Crystal  Case  Functional  Remark  Result
β-Ga<sub>2</sub>O<sub>3</sub>:Ta (C2/m, [Ta] = 6.3×10²⁰ cm⁻³, on 1.67% of Ga sites)  neutral dopant in a periodic supercell, site coordinated by 6 O, undoped r2SCAN lattice parameters, without SOC  TASK on r2SCAN geometries  not checked against measurements  net magnetic moment per dopant 1 μB; local spin moment m_Ta 0.78 μB; local magnetic moment on the neighbors of Ta -0.07 μB
bulk ZnO (P63mc) in which niobium occupies 6.25% of the zinc positions (impurity density 2.6×10²¹ cm⁻³)  non-SOC calculation, ordered array of neutral impurities, host at its undoped r2SCAN lattice constants  TASK on r2SCAN geometries  not checked against measurements  net magnetic moment per dopant 2.07 μB; local spin moment m_Nb 1.59 μB; local magnetic moment on the neighbors of Nb 0.00 μB
N-doped Si<sub>3</sub>Ge (P-4m2, 1.5×10²¹ cm⁻³, 4.17% of Si sites substituted)  ordered alloy, periodic array of neutral dopants, site beside 4 Si, at the undoped r2SCAN lattice, site symmetry m, no spin-orbit coupling  LAK on r2SCAN geometries  not checked against measurements; another form is close in energy, and other methods may prefer it  net magnetic moment per dopant 1 μB; local spin moment m_N 0.07 μB; local magnetic moment on the neighbors of N 0.26 μB
rhenium-doped 2H-MoSe<sub>2</sub> (P63/mmc) at a doping level of 5.0×10²⁰ atoms/cm³ (3.12% Mo-site substitution)  layered bulk, neutral dopants in a periodic supercell, undoped r2SCAN+rVV10 lattice parameters, without SOC  TASK on r2SCAN+rVV10 geometries  not checked against measurements; its carriers are neither clearly free nor bound  net magnetic moment per dopant 0.61 μB; local spin moment m_Re 0.24 μB; local magnetic moment on the neighbors of Re -0.01 μB
InGaZnO<sub>4</sub> (R3m) containing 3.1×10²¹ cm⁻³ of W_In defects (25% of In sites)  layered Ga/Zn ordering, periodically repeated neutral impurities, r2SCAN lattice of the pure host crystal, spin-orbit coupling not included  HSE06 on r2SCAN geometries  not checked against measurements; dopant states pin the Fermi level, so the carrier count is an estimate  net magnetic moment per dopant 2.93 μB; local spin moment m_W 2.27 μB; local magnetic moment on the neighbors of W 0.01 μB
Si (Fd-3m) with N on 1.85% of the Si sites (9.2×10²⁰ cm⁻³)  periodic array of neutral dopants, at the undoped r2SCAN lattice, site symmetry 3m, no spin-orbit coupling  LAK on r2SCAN geometries  not checked against measurements; another form is close in energy, and other methods may prefer it  net magnetic moment per dopant 1 μB; local spin moment m_N 0.07 μB; local magnetic moment on the neighbors of N 0.26 μB
N-substituted Si (Fd-3m, dopant site fraction 3.12%, dopant density 1.5×10²¹ cm⁻³)  ordered doping, neutral 3m-symmetry centers, lattice parameters constrained to undoped r2SCAN values, excluding spin-orbit coupling  TASK on r2SCAN geometries  not checked against measurements; another form is close in energy, and other methods may prefer it  net magnetic moment per dopant 1 μB; local spin moment m_N 0.06 μB; local magnetic moment on the neighbors of N 0.27 μB
4H-SiC (P63mc) with a substitutional Bi concentration of 1.0×10²¹/cm³ (2.08% of Si lattice sites)  periodic neutral impurity centers of 3m symmetry, pseudo-cubic site with a first shell of 4 C, pristine r2SCAN lattice vectors, non-SOC calculation  DFT-r2SCAN  not checked against measurements; another form is close in energy, and other methods may prefer it; its carriers are neither clearly free nor bound  net magnetic moment per dopant 0.17 μB; local spin moment m_Bi 0.03 μB; local magnetic moment on the neighbors of Bi 0.06 μB